## β-Si3N4(0001) terminated with 6.0 NH2 and 6.0 NH groups per nm², reaction N-SiH2Cl* + NH3 + NH3 → N-SiH2(NH2)* + NH3·HCl (co-reactant's ligand exchange; following N-H* + SiH2Cl2 → N-SiH2Cl* + HCl; the grafted Si is bonded to one NH of the surface), surface cell area 1.50 nm²
transition-state theory on HSE06-D3(BJ)//r2SCAN+rVV10 results
remark: r2SCAN+rVV10 missed its lab check on barriers; the products lie above the transition state
log10 of the surface reaction rate constant in s⁻¹, starting from the adsorbed state, at 100 °C: 6.9
log10 of the surface reaction rate constant in s⁻¹, starting from the adsorbed state, at 200 °C: 8.0
log10 of the surface reaction rate constant in s⁻¹, starting from the adsorbed state, at 300 °C: 8.7
log10 of the surface reaction rate constant in s⁻¹, starting from the adsorbed state, at 400 °C: 9.2

## (101)-oriented alpha-cristobalite SiO2 with a silanol number of 4.9 OH/nm2 (all single silanols), reaction O-SiH2(NMe2)* + NH3 → O-SiH2(NH2)* + HNMe2 (co-reactant's ligand exchange; following O-H* + SiH2(NMe2)2 → O-SiH2(NMe2)* + HNMe2; the grafted Si is bonded to one O of the surface), 1.63 nm² surface cell
transition-state theory on RPBE//r2SCAN+rVV10 results
remark: r2SCAN+rVV10 missed its lab check on barriers; a higher saddle may lie on the way
base-10 logarithm of the forward reaction rate constant (s⁻¹) from the adsorbed complex at 300 °C: 1.5
base-10 logarithm of the forward reaction rate constant (s⁻¹) from the adsorbed complex at 400 °C: 2.8

## H/Si(110) at a coverage of one H on each first-layer Si, reaction Si-H* + InMe3 → Si-InMe2* + CH4 (ligand exchange on a hydrogen-ended surface), 1.25 nm² surface cell
transition-state theory on HSE06-D3(BJ)//r2SCAN+rVV10 with a CCSD(T) cluster correction results
remark: not checked against measurements
base-10 logarithm of the forward reaction rate constant (s⁻¹) from the adsorbed complex at 300 °C: -0.8
base-10 logarithm of the forward reaction rate constant (s⁻¹) from the adsorbed complex at 400 °C: 1.2